Computed values

compound & symmetry & case & functional & result \\
\hline
Fr2PdH6 & Fm-3m & neutral H interstitial, 36-atom cell & r²SCAN+D3(BJ) & computed largest E$_{g}$ near the Fermi energy 1.639 eV; computed HOMO-LUMO gap 1.639 eV \\
monoclinic PtPd$_{5}$Cu$_{6}$ & C2/m, #12 & Ag$_\text{Cu}$ defect (next to 6 Pd and 2 Pt), 1 in every 18 substituted & HSE06 & N(E) within ~0.4 eV of E$_{F}$ 0.504 states/eV per atom \\
Mg2AuAg & Fm-3m & (110) surface, 11.5 Å film & WC & N(E) within ~0.2 eV of E$_{F}$ 0.366 states/eV per atom \\
tetragonal strontium oxyorthosilicate & P4/ncc, #130 & H$_\text{O}$ defect (5-fold site), 1 in every 20 substituted & SCAN+rVV10 & net spin magnetisation per cell 1 μB; largest single-site spin moment (m$_{max}$) 0.064 μB \\